Computed values

With r2SCAN, we obtain for Ca$_{3}$Ga$_{5}$ (P2$_{1}$/m) an electronic DOS in a window of about ±0.4 eV centered on the Fermi energy of 0.269 states/eV per atom. Calculations on GaOs$_{4}$ (I4/m) with PBEsol yield an electronic DOS in a window of about ±0.4 eV centered on the Fermi energy of 0.959 states/eV per atom. With r2SCAN+rVV10, we obtain for Ca2PtO4 (Pbam) (remark: doubtful) a hole effective mass (harmonic mean over directions) of 2.056 m_e. With r2SCAN, we obtain for C14 Laves phase Re$_{2}$Sc an enthalpy of formation of -0.39 eV atom⁻¹. Calculations on the (0001) surface of Mg4PdZn2 (R-3m) (7.2 Å film) with BEEF-vdW yield an electron work function of 3.64 eV. Calculations on a (100) thin film of AlCoNiRu (approximately 7 Å thick, with Ir on the outermost Al sites) with r2SCAN yield a net spin moment of 1.05 μB per atom. With DD-r2SCANH, we obtain for a neutral oxygen interstitial defect in AgC$_{2}$Cs (P4$_{2}$/mmc) (32-atom simulation cell) a computed width of the largest electronic gap close to E$_{F}$ of 4.641 eV and a computed HOMO-LUMO energy gap ΔE$_{HL}$ of 4.641 eV. Calculations on the (100) surface of LaRhSn2 (Cmcm) (6.8 Å film) with PBEsol yield an electronic DOS in a window of about ±0.2 eV centered on the Fermi energy of 0.759 states/eV per atom. With BLYP, we obtain for La6IrRhO14 (C2/m) a net spin moment of 0.15 μB per atom. With WC, we obtain for the (001) surface of Br$_{3}$K$_{2}$Tl (Immm) (film thickness 7.0 Å) a computed min. direct gap of 3.357 eV. Calculations on the (110) surface of Co$_{3}$Ni$_{2}$Pd (P4/mmm) (film thickness 5.3 Å) with PBEsol yield a specific surface energy of 2.51 J/m². With rMS-RPBEl, we obtain for CaIMgSb (R$\bar{3}$m) an electron effective mass m* of 0.38 m_e. Calculations on CsRbAg6Te3S (Cm) with r2SCAN yield a shear modulus (VRH average) of 6.98 GPa, a Young's modulus E in the Hill approximation of 17.70 GPa, an E$_{mix}$ (ref. CsRbAg$_{6}$Te$_{4}$ and CsRbAg$_{6}$S$_{4}$, both C2/m) of 1.582 meV atom⁻¹, a ν$_{VRH}$ of 0.268, a longitudinal wave velocity of the polycrystalline aggregate of 2.113 km s⁻¹ and a v$_{t}$ (polycrystal) of 1.190 km s⁻¹. Calculations on Zr substituting for Y in YWB4 (Pbam) (1 in 8) with r2SCAN yield a length of lattice vector a of 6.009 angstrom, a cell length b of 11.62 angstrom, a cell length c of 3.609 angstrom, a ⟨d⟩ from the doped site to its 18 NNs of 2.816 angstrom and a change in average atomic volume of -0.896 %. Calculations on A15 Cr$_{3}$Pt with LDA yield an electronic DOS in a window of about ±0.4 eV centered on the Fermi energy of 1.364 states/eV per atom. With PBEsol, we obtain for InSn3Te4 (P4/mmm) a length of lattice vector a of 4.413 angstrom and a cell length c of 12.59 angstrom. Calculations on the (110) surface of Ga$_{2}$InSb$_{3}$ (Cmc2$_{1}$) (film thickness 13.0 Å) with PBEsol yield an ionisation energy of 4.57 eV. Calculations on the (10$\bar{1}$0) surface of AlMg$_{2}$Pd$_{4}$Y (R$\bar{3}$m) (film thickness 6.5 Å) with rMS-RPBEl (remark: doubtful: it includes the strain energy of another functional's geometry) yield a specific surface energy of 1.27 J/m². Calculations on the (10$\bar{1}$1) surface of Ga$_{6}$NZr$_{10}$ (P$\bar{3}$1m) (film thickness 8.7 Å) with PBEsol yield an electron work function of 3.54 eV. Calculations on AlAu$_{4}$Ga$_{3}$Zr$_{4}$ (P$\bar{4}$3m) with r2SCAN yield an electron effective mass m* of 0.44 m_e. With SevenNet-l3i5 (machine-learned potential), we obtain for tantalum on the hafnium site in CdI2-type HfTe$_{2}$ (site fraction 1/9) (remark: doubtful: it includes the strain energy of another functional's geometry) a substitution energy E$_{sub}$ of 1.68 eV. With PBEsol, we obtain for AlCsH$_{2}$ (Cmcm) a hole effective mass (harmonic mean over directions) of 0.288 m_e, a shear modulus (VRH average) of 7.42 GPa, a Young's modulus E in the Hill approximation of 19.48 GPa, a ν$_{VRH}$ of 0.313 and a longitudinal wave velocity of the polycrystalline aggregate of 3.045 km s⁻¹. Calculations on a neutral missing calcium atom (20-fold site) in Ag$_{2}$Ca$_{3}$Zn$_{7}$ (C2/m) (vs. pure elements, 36 atoms/cell) with HSE06 (remark: doubtful: it includes the strain energy of another functional's geometry) yield a formation energy of 2.33 eV. Calculations on zirconium on the hafnium site in C$_{6}$HfSi$_{2}$Ti$_{3}$ (P3m1) (site fraction 1/4) with r2SCAN yield a length of lattice vector a of 3.288 angstrom, a cell length c of 16.20 angstrom, a ⟨d⟩ from the doped site to its 4 NNs of 2.139 angstrom and a change in average atomic volume of 0.168 %. With r2SCAN, we obtain for substitutional vanadium on the Cu site in stannite-type Cu2HgSnTe4 (substitution level 1/8) a length of lattice vector a of 6.311 angstrom, a cell length c of 12.38 angstrom, a ⟨d⟩ from the doped site to its 4 NNs of 2.686 angstrom and a change in average atomic volume of 1.780 %. Calculations on the (10$\bar{1}$0) surface of Cu$_{2}$Ni$_{7}$ (P$\bar{6}$2m) (film thickness 5.9 Å) with PBEsol yield an electronic DOS in a window of about ±0.2 eV centered on the Fermi energy of 1.639 states/eV per atom, a spin polarization around the Fermi energy of -77.34 % and a maximum atom-resolved spin moment of 0.787 μ_B. With HSE06, we obtain for the (110) surface of MoPdV$_{2}$ (P4/mmm) (film thickness 8.7 Å) (remark: doubtful: it includes the strain energy of another functional's geometry) a specific surface energy of 2.16 J/m². With mTASK, we obtain for the (100) surface of Al$_{2}$CaSe$_{4}$ (I422) (film thickness 7.4 Å) an ionisation energy of 6.69 eV. Calculations on BeMg$_{3}$S$_{4}$ (I$\bar{4}$2m) with r2SCAN yield an average volume per atom of 20.3 Å3/atom. With HSE06, we obtain for Co$_{2}$Fe$_{6}$NiPt (P4mm) an electronic DOS in a window of about ±0.4 eV centered on the Fermi energy of 0.285 states/eV per atom, a spin polarization around the Fermi energy of -24.77 % and a maximum atom-resolved spin moment of 3.503 μ_B. With LDA, we obtain for the (11-20) surface of CsKZn2As2 (P-3m1) (10.5 Å film) (remark: doubtful: it includes the strain energy of another functional's geometry) a specific surface energy of 0.50 J/m². With HSE06, we obtain for iron on the manganese site in Bi$_{2}$MnO$_{6}$Pd (R3) (site fraction 1/4) (remark: not the ground state; doubtful: the moment doesn't fit the electron count, so bands are partly filled on this k-mesh) a computed width of the largest electronic gap close to E$_{F}$ of 0.213 eV, a computed HOMO-LUMO energy gap ΔE$_{HL}$ of 0.000 eV, a net magnetic moment of the simulation cell (spin only) of 10 μ_B and a maximum atom-resolved spin moment of 4.091 μ_B.